DFT results

r2SCAN meta-GGA gives lanthanum tantalum hafnium aluminum oxide glass (Ta/(La+Ta+Hf+Al) = 0.33, Hf/(La+Ta+Hf+Al) = 0.17, Al/(La+Ta+Hf+Al) = 0.06) (remark: a learned potential made the glass) an ε(0) of 20.5.